First-principles data

Crystal & System & Theory & Remark & Ga 2p3/2 relative binding energy (substrate line set to zero) [eV] \\
\hline
bare GaN(10-10) & surface Ga atom (bonded to 3 N, and to O of the adsorbate; level with the adsorbate-free surface's top heavy atom) beside intact adsorbed W(CO)6, coverage 1.01 per nm² & HSE06 ΔSCF on r2SCAN+rVV10 geometries & its lab check passed, but had no case like this; at best metastable, as a reacted form is lower & 0.49 \\